Simulation summary

We ran RPBE + harmonic transition-state theory on rescaled rev-vdW-DF2 geometries and vibrations on H diffusion into the Al-terminated NiAl(100) surface (without tunnelling corrections, from the most favourable site in the first 2.15 Å below the surface to the most favourable one 2.15–4.3 Å deep, 1.5 H atoms/nm²) (remark: not checked against measurements) and found that its log₁₀[k(200 °C)/s⁻¹] is 8.9, its log₁₀[k(300 °C)/s⁻¹] is 9.6 and its log₁₀[k(400 °C)/s⁻¹] is 10.2. When an O atom (neighbours Ga at 1.78 Å (which has 4 O), Ga at 1.80 Å (4 O); 3.77 Å from the defect) at an O vacancy (charge 0; the missing O was bonded to 1 In and 2 Ga; nearest metals Ga at 1.4 Å, Ga at 1.5 Å, In at 3.3 Å, In at 3.4 Å and Ga at 3.5 Å) in amorphous 1:2:1 indium-gallium-zinc oxide is calculated with HSE06 ΔSCF on r²SCAN geometries (remark: not checked against measurements; a learned potential made the glass; includes a lasting rearrangement of the glass), the O 1s chemical shift in binding energy, referenced to the average of all O sites in the defect-free film is -0.55 eV.